crystal  space group  system  functional  remark  result  measured
C11b NbSi2  I4/mmm  +1% biaxial strain in the (001) plane, other dimensions held  DFT-LDA  -  mean nearest-neighbour distance 2.685 Å; shortest Nb–X distance (X in the first shell) 2.689 Å; maximum distance from Nb to its first-shell neighbors 2.717 Å  -
c-Si  -  -  HSE06@PBE  -  calculated VBM–CBM gap 1.17 eV  band gap 1.12 eV (adamantine, 300 K)
AlBiGaN  Pmm2  -  PBE+D3(BJ)  doubtful  mean carrier speed at the Fermi energy 7.222 10⁵ m/s  -
Br₂ClCs  P4/mmm  -  RPBE  doubtful: it includes the strain energy of another functional's geometry  ΔE_f -1.01 eV/atom  -
TaNb2N3  C2/m  -  GGA-PBEsol  -  V/N 10.5 Å3/atom  -
HfMo3N4  P-3m1  -  GGA-PBEsol  -  density of states N(E) averaged over approximately E_F ± 0.2 eV 0.364 states/eV per atom  -
4H-CSi  P6₃mc  starting from P63mc structure 1  HSE06+D3(BJ)  doubtful: the step to a band edge, which was taken from another method's bands, may not hold here  calculated VBM–CBM gap 3.19 eV  band gap 3.23 eV (4H, indirect)
ordered W₀.₅Mo₀.₅S₂  -  2D sheet, under an in-plane biaxial strain of +2.25%  Stillinger-Weber (force field)  without LO-TO splitting  highest Γ-point phonon frequency 498 cm^-1  -